BaVF4 (Cmcm) by r2SCAN+U → me*[010] 0.55 mₑ, effective electron mass in the a direction 0.55 mₑ, conduction-band effective mass along c 0.64 mₑ
VK2RbBr6 (R3) by r2SCAN+U+rVV10 → electron mass m* in the basal (ab) plane 14 mₑ, conduction-band effective mass along c 26 mₑ
W2Gd2O9 (P2_1/c) by DFT-r2SCAN → electron m* at 2° relative to the c axis 2.2 mₑ, conduction-band effective mass 2° off the bc-plane normal 6.9 mₑ, me*[010] 31 mₑ
GaScMgO4 (Imma) by DFT-r2SCAN → effective electron mass in the a direction 0.43 mₑ, me*[010] 0.48 mₑ, conduction-band effective mass along c 0.49 mₑ
Al5C3N (P6_3mc) by DFT-r2SCAN → electron mass m* in the basal (ab) plane 0.29 mₑ, conduction-band effective mass along c 0.81 mₑ
PaSc3Tl3S8 (R-3m) by r2SCAN+rVV10 → electron mass m* in the basal (ab) plane 1.6 mₑ, conduction-band effective mass along c 1.4 mₑ
Ag2KSbS3 (P-1) by DFT-r2SCAN → electron m* at 14° relative to the a–b plane normal 0.86 mₑ, electron m* at 16° relative to [110] 2.5 mₑ, electron m* at 9° relative to [1−10] 7.3 mₑ
CaHfSiO5 (C2/c) by DFT-r2SCAN → electron m* at 13° relative to the c axis 0.58 mₑ, conduction-band effective mass 13° off the bc-plane normal 1.2 mₑ, me*[010] 1.5 mₑ
C6H13NO2 (P1) by r2SCAN+rVV10 → electron m* at 17° relative to [110] 4.3 mₑ, electron m* at 26° relative to [1−11] 27 mₑ
GaMg2CuSe4 (I-42m) by DFT-r2SCAN → electron mass m* in the basal (ab) plane 0.18 mₑ, conduction-band effective mass along c 0.19 mₑ
Ba2TbInS5 (Cmc21) by r2SCAN+rVV10 → effective electron mass in the a direction 0.22 mₑ, conduction-band effective mass along c 0.39 mₑ, me*[010] 0.66 mₑ
NaCuNpSe3 (Cmcm) by DFT-r2SCAN → effective electron mass in the a direction 2.4 mₑ, conduction-band effective mass along c 6.5 mₑ, me*[010] 46 mₑ
Dy3Rb3TeS8 (R-3m) by r2SCAN+rVV10 → electron mass m* in the basal (ab) plane 0.39 mₑ, conduction-band effective mass along c 1.5 mₑ
Na3B6O10Cl (P2_12_12_1) by DFT-r2SCAN → effective electron mass in the a direction 0.56 mₑ, me*[010] 0.60 mₑ, conduction-band effective mass along c 0.63 mₑ
InPbTlBr6 (P-31c) by r2SCAN+rVV10 → electron mass m* in the basal (ab) plane 1.6 mₑ, conduction-band effective mass along c 1.6 mₑ
tribarium silicate (I4/mcm) by DFT-r2SCAN → electron mass m* in the basal (ab) plane 5.9 mₑ, conduction-band effective mass along c 0.76 mₑ